Calculated properties

Crystal  Case  Theory  Remark  O K-edge absorption cross section at the 1st of 2 peaks [Mb]  Oxygen K-edge photoabsorption cross section at peak 2 of 2 [Mb]
InGaZnO₄ in the amorphous state  O atom (neighbours Ga at 1.92 Å (which has 4 O), Zn at 1.97 Å (4 O), In at 2.13 Å (5 O), Zn at 2.25 Å (5 O); 2.48 Å from the defect) at an O vacancy (charge 0; the missing O was bonded to 3 In and 1 Ga; nearest metals Ga at 1.8 Å, In at 2.0 Å, In at 2.3 Å, In at 2.6 Å and Ga at 3.6 Å), broadened by 1 eV, energy scale aligned to the experimental peak of ZnO  LAK with a full core hole on r2SCAN geometries  not checked against measurements; a learned potential made the glass; it may ionize in a larger cell  1.01  0.53